First-principles data

DD-RSH-CAM run on tetragonal perovskite BaTiO3, Mo_Ba (remark: the perfect host is probably unstable at 0 K; less sure for a partly filled d or f shell) finished: transition level above valence band (+2/+1) = 3.00 eV, transition level below conduction band (+2/+1) = 1.32 eV
r2SCAN with HSE06 band edges + a polaron self-interaction correction run on YAl3N4 [Cm], Er_Y, alloy with an ordered atomic arrangement (remark: the host's gap may be too narrow; 4f levels left out) finished: transition level above valence band (+1/0) = 0.49 eV, transition level below conduction band (+1/0) = 3.22 eV
DD-RSH-CAM run on cubic La2O3, N_O (remark: r2SCAN misplaces the host's 4f levels; the host's gap may be too wide; this method missed its lab check) finished: transition level above valence band (+2/0) = 2.83 eV, transition level below conduction band (+2/0) = 3.39 eV, transition level above valence band (0/-1) = 3.31 eV, transition level below conduction band (0/-1) = 2.90 eV
r2SCAN run on GaAs, Ga_As-B_Ga, most stable geometry for each charge state (remark: the spin is unsure) finished: transition level above valence band (0/-1) = 0.27 eV, pressure coefficient of the transition level's height above the valence band (0/-1) = -16 meV/GPa, pressure coefficient of the transition level's depth below the conduction band (0/-1) = 127 meV/GPa